At the HSE06 level, Ba4Bi2O in I4/mmm shows a volume of 37.4 Å³ per atom.